Q: What does HSEsol give for Hg_In in a sheet of InTe (1 in every 18 substituted) (remark: doubtful)?
A: The IP is 5.52 eV.

Q: What does PET-OMat-S (machine-learned potential) give for the Pd2GeSi(100) surface (Pmn2_1) (slab thickness = 3.4 Å)?
A: The surface formation energy is 0.98 J/m^2.

Task: estimate the HSE06@PBE result for wurtzite AlN (P6_3mc) (-1.5% biaxial strain in the (0001) plane).
Answer: calculated maximum bandgap in the neighbourhood of the Fermi energy 5.718 eV and calculated occupied-unoccupied gap 5.718 eV
In experiments on unstrained AlN (2H, P63mc), the band gap is 6.2 eV (direct).

Task: estimate the r2SCAN meta-GGA result for In_Zn in ZnNi2O4 (I4_1/a) (1 in every 4 substituted) (remark: doubtful: it includes the strain energy of another functional's geometry).
Answer: ΔE_sub -0.30 eV

Task: estimate the GGA-PBEsol result for In5P3Sb2 (I-4m2).
Answer: cell volume per atom 28.8 Å³/atom

Q: What does PET-MAD-S 1.6+D3(BJ) (machine-learned potential) give for Zn3CdCl6Br2 (P3m1) (remark: doubtful: the cell and its end members may not have kept one structure)?
A: The ΔH_mix relative to Cd2Cl3Br (P3m1) and Zn2Cl3Br (P3m1) is 11.4 meV per atom.

Task: estimate the PBE+D3(BJ) result for a sheet of WMoSe3Te (P2/m) (1-layer slab).
Answer: cleavage energy E_cl 0.57 J/m^2

Task: estimate the GGA-PBE result for HfWO4 (Cmmm).
Answer: mean density of states in a window of roughly ±0.2 eV centred on E_F 0.722 states/eV per atom

Task: estimate the GGA-PBE result for Br_Te (next to 2 Na and 4 Sc) in NaLiSc2Te4 (P4/mmm) (with 12.5% bromine).
Answer: mean density of states in a window of roughly ±0.4 eV centred on E_F 0.208 states/eV per atom

Q: What does optB88-vdW give for the In2Ga3As5(11-20) surface (R3m) (slab thickness = 8.3 Å)?
A: The IP is 4.96 eV.

Q: What does r2SCAN meta-GGA give for CuGaSe2 (P4/mmm)?
A: The mean density of states in a window of roughly ±0.4 eV centred on E_F is 0.390 states/eV per atom.

Task: estimate the PET-OMat-S (machine-learned potential) result for Cl_Te in Pb3S2Te (P-3m1) (1 in every 4 substituted).
Answer: ΔE_sub -1.01 eV